Computed values

According to hybrid DFT (HSE06), alpha-bismuth (uniaxial [11-20] strain of +1.5%, laterally clamped) (remark: doubtful: the k-mesh, or the interpolation on it, may be too coarse) has a density of electronic states g(E) within roughly 0.2 eV on either side of the Fermi level of 0.048 states/eV per atom.
At the DFT (PBEsol) level, ordered Y2Se0.5Te2.5 in No. 12 ((010) biaxial strain, ε = -1.2%) shows a density of electronic states g(E) within roughly 0.2 eV on either side of the Fermi level of 0.180 states/eV per atom, a total energy per atom referenced to zero strain of 2.068 meV per atom and an average of the two in-plane principal stresses (tension taken as positive) of -0.859 GPa.
According to GFN1-xTB (tight binding), Ge7C in No. 25 ((010) biaxial strain, ε = +2%) has a density of electronic states g(E) within roughly 0.2 eV on either side of the Fermi level of 0.073 states/eV per atom, a total energy per atom referenced to zero strain of 6.950 meV per atom and an average of the two in-plane principal stresses (tension taken as positive) of 2.529 GPa.
At the AM05 level, Hf2TaTe6 in No. 12 shows a density of electronic states g(E) within roughly 0.2 eV on either side of the Fermi level of 0.445 states/eV per atom.
According to HSE12s, V4ZnC2As in P-6m2 (+1.5% uniaxial strain along [11-20]) has a density of electronic states g(E) within roughly 0.2 eV on either side of the Fermi level of 0.407 states/eV per atom, a total energy per atom referenced to zero strain of 2.719 meV per atom and an axial stress under uniaxial loading (tensile positive) of 4.788 GPa.
At the DFT (PBEsol) level, CuAuSn in No. 139 shows a density of electronic states g(E) within roughly 0.2 eV on either side of the Fermi level of 0.296 states/eV per atom.
At the hybrid DFT (HSE06) level, cobalt monoboride in No. 141 ((001) biaxial strain, ε = -0.5%) shows a density of electronic states g(E) within roughly 0.2 eV on either side of the Fermi level of 0.273 states/eV per atom, a total energy per atom referenced to zero strain of 0.739 meV per atom and an average of the two in-plane principal stresses (tension taken as positive) of -3.099 GPa.
According to DFT (r2SCAN), Ru3CuAl4 in No. 47 has a density of electronic states g(E) within roughly 0.2 eV on either side of the Fermi level of 0.221 states/eV per atom.